| Compound | Symmetry | Theory | ρλ product along the least favorable axis [×10⁻¹⁶ Ω m²] |
|---|---|---|---|
| Bi2In2Te5 | No. 164 | r2SCAN+rVV10 | 35.2 |
| Sr2CuIn8 | No. 123 | r2SCAN | 18.8 |